V2SnO6 (space group P-31m) was studied in vdW-DF2, where its near-Fermi-level density of states (DOS, window half-width ≈ 0.4 eV) equals 0.558 states/eV per atom, its near-EF spin polarization equals 70.88 % and its maximum atom-resolved spin moment equals 0.856 μ_B.
triclinic ordered AgSn0.5Si1.5As3 (space group P1, no. 1) was studied in r²SCAN, where its bulk modulus K equals 65 GPa.
A Pt atom occupying a Pd lattice site in B2 MnPd (space group Pm-3m, no. 221) (site fraction 1/16) was studied in GGA-PBEsol, where its near-Fermi-level density of states (DOS, window half-width ≈ 0.4 eV) equals 0.644 states/eV per atom, its net magnetic moment of the simulation cell (spin only) equals 0.000 μ_B and its maximum atom-resolved spin moment equals 3.848 μ_B.
The (10-10) surface of Sr3PdSn3Bi2 (space group P-62m) (21.2 Å film) was studied in WC, where its vacuum work function equals 2.49 eV.
Within r²SCAN, a neutral vacancy on the Si sublattice (site 2 of 3) in trigonal NbTi2Si3C6 (space group P3m1, no. 156) (48-atom supercell, referenced to the pure elements) is found to have an E_form of 4.44 eV.
Within HSE, a neutral vacancy on the S sublattice (next to 6 Y) in tetragonal Y4ScS5 (space group I4/mmm, no. 139) (50-atom supercell, referenced to the pure elements) (remark: doubtful: it includes the strain energy of another functional's geometry) is found to have an E_form of 4.18 eV.
A Ni atom occupying a Ga lattice site in MAX-phase Ti2GaN (site fraction 1/8) was studied in HSE03, where its near-Fermi-level density of states (DOS, window half-width ≈ 0.4 eV) equals 0.353 states/eV per atom.
A Pb atom occupying an In lattice site (4-fold site) in rhombohedral In2Ga2N3As (space group R3m, no. 160) (site fraction 1/8) was studied in PET-OMat-S (machine-learned potential), where its substitution energy equals 1.85 eV.
A neutral vacancy on the Ti sublattice in orthorhombic Ti2NbB4 (space group Immm, no. 71) (35-atom supercell) was studied in N12, where its near-Fermi-level density of states (DOS, window half-width ≈ 0.4 eV) equals 0.393 states/eV per atom.
Within vdW-DF2, a Br atom occupying a S lattice site (site 1 of 3) in orthorhombic AgCu2PS4 (space group Pmn21, no. 31) (site fraction 1/16) is found to have a computed widest DOS gap near the Fermi level EF of 0.806 eV and a computed energy gap between occupied and unoccupied states of 0.128 eV.
A neutral Tl interstitial in trigonal RbHgTlCl6 (space group P312, no. 149) (27-atom supercell) was studied in r²SCAN, where its greatest distance moved by any host atom equals 0.316 Å.
Within HSE, orthorhombic Sr3ZnIn (space group Cmcm, no. 63) (remark: doubtful: it includes the strain energy of another functional's geometry) is found to have an enthalpy of formation of -0.25 eV/atom.
Sc6Ir5 (space group Immm) was studied in HSE, where its near-Fermi-level density of states (DOS, window half-width ≈ 0.4 eV) equals 0.350 states/eV per atom.
Within DFT-LDA, a Cu atom occupying a Ni lattice site in rhombohedral PdNiF6 (space group R-3, no. 148) (site fraction 1/4) (remark: doubtful: it includes the strain energy of another functional's geometry) is found to have a substitution energy of 0.95 eV.
A (010)-oriented surface of orthorhombic Y2PdGe (space group Amm2, no. 38) (5.8 Å thick film) was studied in HSE (remark: doubtful: it includes the strain energy of another functional's geometry), where its surface energy equals 1.47 J m⁻².
A (11-20)-oriented surface of hexagonal Ru3Ni (space group P-6m2, no. 187) (8.0 Å thick film) was studied in optB86b-vdW, where its near-Fermi-level density of states (DOS, window half-width ≈ 0.2 eV) equals 1.448 states/eV per atom.
Within HISS, a (110)-oriented surface of tetragonal Au5Zn4Al (space group P4/mmm, no. 123) (8.9 Å thick film) (remark: doubtful: it includes the strain energy of another functional's geometry) is found to have a surface energy of 0.83 J m⁻².
A (10-10)-oriented surface of trigonal Ga5AlN3As3 (space group P31m, no. 157) (10.7 Å thick film) was studied in r²SCAN, where its electron affinity equals 4.32 eV.
The (110) surface of Au2GaSb (space group I-42d) (8.0 Å film) was studied in HSE (remark: doubtful: the cells may differ in a second way, such as a distortion that only some of them made, so their differences needn't come from the stated change), where its vacuum work function equals 4.80 eV.
A (110)-oriented surface of cubic TiRhCoZn (space group F-43m, no. 216) (6.2 Å thick film) was studied in GGA-PBEsol, where its vacuum work function equals 4.56 eV.
A (110)-oriented surface of CsCl-type RhZn (18.9 Å thick film) was studied in PET-OMAD-S (machine-learned potential), where its surface energy equals 1.86 J m⁻².
Within HSE, a (100)-oriented surface of orthorhombic ordered Cd0.8Zn0.2S (space group Imm2, no. 44) (6.1 Å thick film) is found to have a computed minimum direct band gap of 2.848 eV.
In4GaAlSb6 (space group P3m1) was studied in r²SCAN, where its a equals 4.543 Å and its lattice parameter c equals 22.26 Å.
Within rVV10, triclinic As5P3 (space group P1, no. 1) is found to have a bulk modulus K of 32 GPa.
Within r2SCAN-L, neutral Ir on the Al site in tetragonal Ir3InAl2 (space group P4/mmm, no. 123) (24-atom supercell, referenced to the pure elements) (remark: doubtful: it includes the strain energy of another functional's geometry) is found to have an E_form of 3.57 eV.
Within DFT-LDA, trigonal Zr3IrRhAuZn3 (space group P3, no. 143) is found to have a near-Fermi-level density of states (DOS, window half-width ≈ 0.4 eV) of 0.603 states/eV per atom.
The (110) surface of MnPdGa2 (space group P4/mmm) (7.9 Å film) was studied in r²SCAN, where its near-Fermi-level density of states (DOS, window half-width ≈ 0.2 eV) equals 0.487 states/eV per atom, its near-EF spin polarization equals -14.84 % and its maximum atom-resolved spin moment equals 3.491 μ_B.
A neutral vacancy on the As sublattice (site 2 of 2) in tetragonal MnHfAs2O8 (space group I-4m2, no. 119) (36-atom supercell) was studied in GGA-PBEsol (remark: not the ground state), where its net magnetic moment of the simulation cell (spin only) equals 10 μ_B and its maximum atom-resolved spin moment equals 4.220 μ_B.
A neutral He interstitial in VMnAl2 (space group P4/mmm) (32-atom cell) was studied in r²SCAN (remark: doubtful), where its near-Fermi-level density of states (DOS, window half-width ≈ 0.4 eV) equals 0.487 states/eV per atom, its near-EF spin polarization equals -11.66 %, its net magnetic moment of the simulation cell (spin only) equals 24.07 μ_B and its maximum atom-resolved spin moment equals 3.067 μ_B.
ScAl2B3N6 (space group P31m) was studied in HSE, where its computed VBM–CBM gap equals 4.94 eV.
A Sb atom occupying a Se lattice site (site 2 of 3) in triclinic ZnIn2SSe3 (space group P1, no. 1) (site fraction 1/15) was studied in DD-RSH-CAM, where its computed widest DOS gap near the Fermi level EF equals 1.308 eV, its computed energy gap between occupied and unoccupied states equals 1.308 eV, its net magnetic moment of the simulation cell (spin only) equals 1 μ_B and its maximum atom-resolved spin moment equals 0.351 μ_B.
A Cr atom occupying a Ca lattice site in scheelite-type CaMoO4 (space group I41/a, no. 88) (site fraction 1/4) was studied in PBEsol+SOC, where its net magnetic moment of the simulation cell (spin only) equals 3.999 μ_B, its maximum atom-resolved spin moment equals 3.546 μ_B and its maximum on-site orbital magnetic moment (absolute value) equals 0.044 μ_B.